Simulation summary

* monoclinic Ca2GaMoO6 [P21/c]: r2SCAN+U maximum phonon frequency 799 cm^-1, mean phonon frequency 342 cm^-1, Debye characteristic temperature from the first moment of the phonon spectrum 657 K, width of the largest phonon bandgap 88 cm^-1, vibrational energy at 0 K 63.7 meV/atom, specific heat at constant volume at 298 K 0.572 J g⁻¹ K⁻¹
* gamma-FeO(OH) [Cmc21]: r2SCAN+U+rVV10 maximum phonon frequency 3304 cm^-1, frequency of the uppermost LO branch as q → 0 3304 cm^-1, mean phonon frequency 688 cm^-1, Debye characteristic temperature from the first moment of the phonon spectrum 1320 K, width of the largest phonon bandgap 1667 cm^-1, vibrational energy at 0 K 127.9 meV/atom